Calculated properties

GGA-PBEsol run on stannite Cu2HgSnTe4, substitutional Co on the Sn site (Co_Sn), 1 of 4 replaced finished: substitution energy = 1.08 eV
SevenNet-l3i5 (machine-learned potential) run on orthorhombic TiNi5(0 1 0) surface (Cmmm, orthorhombic), 10.5 Å thick finished: surface energy σ = 1.80 J m⁻²
MS0 run on anti-bixbyite zinc nitride, substitutional S on the N site (S_N) (site 2 of 2), 1 of 16 replaced (remark: doubtful: it includes the strain energy of another functional's geometry) finished: substitution energy = -0.35 eV
GGA-PBEsol run on trigonal CoAg (P3m1, trigonal), substitutional Pb on the Ag site (Pb_Ag) (site 1 of 2), 1 of 18 replaced finished: DOS within ~0.4 eV of EF = 0.807 states/eV per atom, spin polarization P close to the Fermi level = -57.56 %, maximum atom-resolved spin moment = 1.877 μB
r2SCAN+D3(BJ) run on orthorhombic MgCd3Se2Te2 (Cmm2, orthorhombic) finished: computed maximum bandgap in the neighbourhood of the Fermi energy = 1.399 eV, computed HOMO-LUMO energy gap ΔEHL = 1.399 eV
mBEEF run on PbClI (P4/nmm), (100) surface, 14.2 Å film finished: ionization potential = 6.88 eV
PBEsol+DMFT run on tetragonal Zr2VPt (P4/mmm, tetragonal) finished: largest local d moment surviving at long times in the paramagnet = 1.058 μB, largest instantaneous d-electron local moment = 2.152 μB
r2SCAN+SOC run on trigonal HfNbCSn (P-3m1, trigonal) finished: DOS within ~0.2 eV of EF = 0.336 states/eV per atom
HSE06 hybrid DFT run on MgZr2, (10-11) slab, thickness of about 14 Å, with substitution of the outermost Mg by Cd finished: DOS within ~0.2 eV of EF = 0.639 states/eV per atom
rVV10 run on Ta2NbMo2S10 (Cm), sheet, 1 layer finished: electron work function = 6.01 eV
r2SCAN meta-GGA run on hexagonal Au7Al3 (P63mc, hexagonal) finished: unit-cell parameter a = 8.325 angstrom, c lattice constant = 5.889 angstrom
HSE06 hybrid DFT run on TaAs (I41md), Cd substituting for Ta, 10% Cd finished: computed HOMO-LUMO energy gap ΔEHL = 0.000 eV